Formula  Space group  Theory  Remark  ΔHf [eV atom⁻¹]  expt.
triclinic AlGa₃Te₁₀  P1, no. 1  r2SCAN+D3(BJ)  -  -0.31  -
monoclinic CuAgSnS₂Se  P2₁, no. 4  PET-OMAD-S (machine-learned potential)  -  -0.28  -
hexagonal CaPt₂In  P6₃/mmc, no. 194  SevenNet-0 (machine-learned potential)  -  -0.74  -
monoclinic YInGaN₃  P2₁, no. 4  r2SCAN+SOC  doubtful: it includes the strain energy of another functional's geometry  -0.80  -
trigonal Nb₄V₂Mo₃  P3̄m1, no. 164  HSE06  doubtful: it includes the strain energy of another functional's geometry  -0.05  -
RbSbS2  P-1  r2SCAN+rVV10  -  -0.91  -
monoclinic TaNbAl₂F₁₀  C2/m, no. 12  mBEEF  doubtful: it includes the strain energy of another functional's geometry  -2.70  -
monoclinic Ag₂In₂STe₂Se  C2, no. 5  HSE06  -  -0.47  -
V5Te4  I4/m  PBEsol  -  -0.31  -
orthorhombic SrPtSb₂  Cmcm, no. 63  PET-OMat-S (machine-learned potential)  -  -0.74  -
orthorhombic Zr₂Ir₂SiGe  Pmn2₁, no. 31  HSE06  -  -1.18  -
monoclinic Ag₂Al₂SeS₃  C2, no. 5  PET-OMat-S (machine-learned potential)  -  -0.73  -
cubic Cr₂₃C₆  Fm3̄m, no. 225  r2SCAN+rVV10  -  0.08  formation enthalpy = -328.4 kJ/mol (cubic, 298 K)
hexagonal Ca₃PtAl₃Sn₂  P6̄2m, no. 189  HSE06  doubtful: it includes the strain energy of another functional's geometry  -0.71  -
FrPbSb  C2/m  SG4  doubtful: it includes the strain energy of another functional's geometry  -0.23  -
monoclinic CsZnAs  C2/m, no. 12  r2SCAN  -  -0.56  -
monoclinic Pd₅Se₄  P2₁/c, no. 14  PET-OMAD-S (machine-learned potential)  -  -0.30  -
monoclinic MnPtSe₃S  Pm, no. 6  rev-vdW-DF2  -  -0.42  -
monoclinic SrZn₂Sn₂  P2₁/m, no. 11  HSE06  doubtful: it includes the strain energy of another functional's geometry  -0.38  -
monoclinic Ag₂Al  P2₁/m, no. 11  PET-OMat-S (machine-learned potential)  -  -0.07  -
orthorhombic gallium orthovanadate  Pnc2, no. 30  r2SCAN  -  -2.29  -
cubic Nb₁₂Cu₃Pb  Fm3̄, no. 202  HSE06  -  0.12  -
Na2Li2MgZnTe4  Cm  HSE06  -  -1.01  -
orthorhombic CsRb₃C₄O₄  Amm2, no. 38  HSE06  -  -0.84  -
Cs2KMoBr3Cl3  Fmm2  revTPSS  doubtful: it includes the strain energy of another functional's geometry  -1.45  -
monoclinic LaY₃Sn₄  Cm, no. 8  r2SCAN+SOC  -  -0.87  -
monoclinic Ir₄AlIn₂Sn₃  P2/m, no. 10  PBEsol  -  -0.30  -
IrIn3  Cmcm  PET-OMAD-S (machine-learned potential)  -  -0.17  -
Ru4Ag2CuNi5  Cm  PET-OMat-S (machine-learned potential)  -  0.40  -
tetragonal HfTa₂N  P4/nmm, no. 129  PBEsol  -  -0.90  -
monoclinic TaNbCl₆Br₂  C2, no. 5  MACE-MPA-0+D3(BJ) (machine-learned potential)  -  -1.43  -
V4MoMn5  P4/mmm  HSE06  doubtful: it includes the strain energy of another functional's geometry  0.54  -